Computed values

Ce2I2Si [P-3m1] by r2SCAN+rVV10 → layer thickness between outermost atomic planes 7.42 Å, layer strain upon isolation from the bulk 0.0 %, interlayer d-spacing of the bulk 10.83 Å, shortest interlayer contact distance d_min 4.26 Å
Nb3Te8V [R-3m] by r2SCAN+rVV10 → layer thickness between outermost atomic planes 3.65 Å, layer strain upon isolation from the bulk 0.0 %, interlayer d-spacing of the bulk 7.05 Å, shortest interlayer contact distance d_min 4.02 Å
C10H18CaCl2N2O4 [P21/c] by r2SCAN+rVV10 → layer thickness between outermost atomic planes 10.27 Å, interlayer d-spacing of the bulk 10.09 Å, shortest interlayer contact distance d_min 2.48 Å
C2H2AgClN2S2 [P212121] by r2SCAN+rVV10 → layer thickness between outermost atomic planes 8.42 Å, interlayer d-spacing of the bulk 9.25 Å, shortest interlayer contact distance d_min 2.61 Å
S8TaTi3 [R-3m] by r2SCAN+rVV10 → layer thickness between outermost atomic planes 2.89 Å, layer strain upon isolation from the bulk 0.0 %, interlayer d-spacing of the bulk 5.95 Å, shortest interlayer contact distance d_min 3.62 Å
Ni5AsSe2 [I4/mmm] by r2SCAN+rVV10 → layer thickness between outermost atomic planes 6.29 Å, layer strain upon isolation from the bulk 0.0 %, interlayer d-spacing of the bulk 8.79 Å, shortest interlayer contact distance d_min 3.58 Å
niobium tetrafluoride [I4/mmm] by r2SCAN+rVV10 → layer thickness between outermost atomic planes 3.72 Å, layer strain upon isolation from the bulk 0.5 %, interlayer d-spacing of the bulk 3.91 Å, shortest interlayer contact distance d_min 2.89 Å
C12H10CoN8 [P-1] by r2SCAN+rVV10 → layer thickness between outermost atomic planes 10.01 Å, interlayer d-spacing of the bulk 9.40 Å, shortest interlayer contact distance d_min 2.27 Å
tantalum iridium telluride [Cm] by r2SCAN+rVV10 → layer thickness between outermost atomic planes 3.87 Å, interlayer d-spacing of the bulk 6.74 Å, shortest interlayer contact distance d_min 3.89 Å
C7H7CaNO6 [C2/c] by r2SCAN+rVV10 → layer thickness between outermost atomic planes 6.31 Å, interlayer d-spacing of the bulk 3.46 Å, shortest interlayer contact distance d_min 1.74 Å
NbNiTeSe [Pmna] by r2SCAN+rVV10 → layer thickness between outermost atomic planes 4.15 Å, interlayer d-spacing of the bulk 6.90 Å, shortest interlayer contact distance d_min 3.72 Å
AsGaGeSe [P3m1] by r2SCAN+rVV10 → layer thickness between outermost atomic planes 4.69 Å, layer strain upon isolation from the bulk -0.3 %, interlayer d-spacing of the bulk 7.91 Å, shortest interlayer contact distance d_min 3.90 Å